C₁₇H₁₄N₄OS (space group P-1, #2) by r²SCAN+rVV10 → magnitude of e²qQ/h at the S site 37.4 MHz, highest pure quadrupole resonance frequency of sulfur 20.5 MHz
In₂ZrSb (space group P4mm, #99) by r2SCAN → interband imaginary permittivity ε″ at 3 eV 18, interband imaginary permittivity ε″ at 5 eV 7.2
Pu₃CrCs₂O₁₂ (space group C2/m, #12) by r²SCAN+U → mean atoms-in-molecules (AIM) basin volume for Cs 38.2 Å3, mean atoms-in-molecules (AIM) basin volume for Cr 7.5 Å3, mean atoms-in-molecules (AIM) basin volume for Pu 13.9 Å3, mean atoms-in-molecules (AIM) basin volume for O 15.2 Å3
NaCl-type ThGe by r2SCAN → CIE 1976 lightness 70, CIELAB a* 1, CIELAB b* (+ yellow, − blue) -3, C* value in CIELAB color space 4
Ti2Au8Al (space group Immm) by r2SCAN → Ti 3d contribution to N(EF) in states per eV per Ti atom 1.66, Au 5d contribution to N(EF) in states per eV per Au atom 0.095, Al 3p contribution to N(EF) in states per eV per Al atom 0.20
In₃Sr₂Ba (space group P4/mmm, #123) by r2SCAN → position of the reflectivity dip 610 nm, dip reflectivity R_dip 58 %
AlAu₃La₃ (space group C2/m, #12) by r2SCAN → V/N 26.1 Å³/atom
Ca6Co3ScO12 (space group C2) by r²SCAN+U shifted to the HSE06 gap → long-wavelength refractive index 2.09, ε_inf 4.36, optical constant n at 589 nm 2.17, zero-frequency electronic birefringence Δn(0) 0.176, birefringence Δn at 589 nm 0.235, Abbe number 13
ZrMn₃Ba₄O₁₂ (space group R-3m, #166) by r²SCAN+U → mh* (ab plane) 2.5 m_e, effective hole mass along the crystallographic c axis 4.3 m_e
Sn₃AgCa₂ (space group Cm, #8) by r2SCAN → Ca 3d contribution to N(EF) in states per eV per Ca atom 0.33, Ag 4d contribution to N(EF) in states per eV per Ag atom 0.045, Sn 5s contribution to N(EF) in states per eV per Sn atom 0.077, Sn 5p contribution to N(EF) in states per eV per Sn atom 0.38
Au₆CuBa₂Ge (space group R-3m, #166) by r2SCAN → mean Bader effective charge QB of Ba 1.42 e, mean Bader effective charge QB of Cu 0.25 e, mean Bader effective charge QB of Au -0.60 e, mean Bader effective charge QB of Ge 0.50 e
Ag₃SrBa (space group Cmcm, #63) by r2SCAN → V/N 30.6 Å³/atom
Mn3Cr3S8 (space group R-3m) by r²SCAN + SOC → magnetic polarization J (spin only) 0.58 T
RhBa₂ (space group P6₃mc, #186) by r²SCAN+rVV10 → electric field gradient Vzz at Rh -3.26 ×10²¹ V/m², asymmetry parameter η of the Rh EFG tensor 0.00
IrRhTe₄ (space group P2/m, #10) by r²SCAN+rVV10 → elastic stiffness C46 -10.9 GPa
Nb2WGa2 (space group P4/mbm) by r2SCAN → theoretical bandgap energy 0.00 eV